r²SCAN run on tetragonal Bi2SF4 (P4_2/mnm) finished: zz component of the Bi electric-field-gradient tensor in its principal axis system = -31.4 ×10²¹ V/m², asymmetry parameter of the electric field gradient at Bi = 0.75, Bi NQCC (absolute value) = 321 MHz, highest pure quadrupole resonance frequency of bismuth = 51.0 MHz, zz component of the S electric-field-gradient tensor in its principal axis system = -1.54 ×10²¹ V/m², asymmetry parameter of the electric field gradient at S = 0.10
r²SCAN run on orthorhombic MnNi4 (Immm) finished: zz component of the Mn electric-field-gradient tensor in its principal axis system = 0.75 ×10²¹ V/m², asymmetry parameter of the electric field gradient at Mn = 0.66, Mn NQCC (absolute value) = 6.02 MHz, highest pure quadrupole resonance frequency of manganese = 1.68 MHz
r²SCAN run on orthorhombic KNa2ZnF5 (Immm) finished: zz component of the K electric-field-gradient tensor in its principal axis system = 1.71 ×10²¹ V/m², asymmetry parameter of the electric field gradient at K = 0.39, K NQCC (absolute value) = 2.49 MHz, highest pure quadrupole resonance frequency of potassium = 1.28 MHz, zz component of the Na electric-field-gradient tensor in its principal axis system = 0.89 ×10²¹ V/m², asymmetry parameter of the electric field gradient at Na = 0.81
r²SCAN run on trigonal YScS (P3m1) finished: zz component of the S electric-field-gradient tensor in its principal axis system = 0.36 ×10²¹ V/m², asymmetry parameter of the electric field gradient at S = 0.00, S NQCC (absolute value) = 0.604 MHz, highest pure quadrupole resonance frequency of sulfur = 0.302 MHz
r²SCAN run on SrCaSn (P63/mmc) finished: zz component of the Sr electric-field-gradient tensor in its principal axis system = -0.41 ×10²¹ V/m², asymmetry parameter of the electric field gradient at Sr = 0.00, Sr NQCC (absolute value) = 3.01 MHz, highest pure quadrupole resonance frequency of strontium = 0.501 MHz, zz component of the Ca electric-field-gradient tensor in its principal axis system = 2.55 ×10²¹ V/m², asymmetry parameter of the electric field gradient at Ca = 0.00
r²SCAN+rVV10 run on triclinic CsHI6 (P-1) finished: zz component of the Cs electric-field-gradient tensor in its principal axis system = 3.34 ×10²¹ V/m², asymmetry parameter of the electric field gradient at Cs = 0.78, Cs NQCC (absolute value) = 0.277 MHz, highest pure quadrupole resonance frequency of cesium = 0.055 MHz, zz component of the H electric-field-gradient tensor in its principal axis system = 0.46 ×10²¹ V/m², asymmetry parameter of the electric field gradient at H = 0.18
r²SCAN+rVV10 run on tetragonal C16H24AgKN4O12 (I4/m) finished: zz component of the K electric-field-gradient tensor in its principal axis system = -1.61 ×10²¹ V/m², asymmetry parameter of the electric field gradient at K = 0.00, K NQCC (absolute value) = 2.35 MHz, highest pure quadrupole resonance frequency of potassium = 1.17 MHz, zz component of the Ag electric-field-gradient tensor in its principal axis system = 10.5 ×10²¹ V/m², asymmetry parameter of the electric field gradient at Ag = 0.00
r²SCAN+U+rVV10 run on monoclinic Cs3CuCd2Cl9 (C2/m) finished: zz component of the Cu electric-field-gradient tensor in its principal axis system = -17.6 ×10²¹ V/m², asymmetry parameter of the electric field gradient at Cu = 0.01, Cu NQCC (absolute value) = 93.4 MHz, highest pure quadrupole resonance frequency of copper = 46.7 MHz, zz component of the Cd electric-field-gradient tensor in its principal axis system = -4.71 ×10²¹ V/m², asymmetry parameter of the electric field gradient at Cd = 0.08